formula & space group & system & lab value & functional & result \\
\hline
tetragonal BiOBr & P4/nmm & - & band gap = 2.75 eV & HSE06+D3 & calculated bandgap energy 3.01 eV \\
NdCo2Ge2 & I4/mmm & wavelength: 633, thickness: 10 & - & PBEsol, from the optical spectrum & intraband plasma frequency 3.85 eV \\